Computed values

Q: What does r2SCAN give for the Ta2Nb2C3 (11-20) surface [No. 160] (7.8 Å film) (remark: doubtful: it includes the strain energy of another functional's geometry)?
A: The E_surf is 3.48 J m-2.

Q: What does PET-OMAD-S (machine-learned potential) give for the HfN (10-10) surface [No. 194] (5.5 Å film)?
A: The E_surf is 1.95 J m-2.

Q: What does PBEsol give for the Ti2Co3Al3 (11-20) surface [No. 160] (4.1 Å film)?
A: The E_surf is 1.67 J m-2.

Q: What does PBEsol give for the (111) surface of Co3Fe [Pm-3m] (4.0 Å film)?
A: The E_surf is 2.53 J m-2.